cubic Laves phase NbCr₂, Ti substitutional on Nb (Ti_Nb), sublattice concentration 1/8 / AM05 (remark: doubtful: it includes the strain energy of another functional's geometry) / substitution energy E_sub -0.4 eV
alpha-MnTe(101̄0) surface, film thickness 14.6 Å / GGA-PBE (remark: not the ground state) / net magnetization 2.1 μ_B/atom
orthorhombic titanium silicide (TiSi) (Cmmm) / GGA-PBEsol / mean atomic volume 14 Å3/atom
ferroelectric orthorhombic ZrO₂(1 0 0) surface, film thickness 7.9 Å / GGA-PBEsol / ionization energy 7.3 eV